Calculated properties

Within r²SCAN, La2Pd3Al4Si (P-4m2) is found to have a Fermi-level density of states of 0.61 per eV per atom. orthorhombic C₉H₁₄Cl₃HgN (Ama2, no. 40) was studied in r²SCAN+rVV10, where its hole eff. mass (a direction) equals 1.1 mₑ, its hole eff. mass (b direction) equals 19 mₑ and its m*_h,∥c equals 26 mₑ.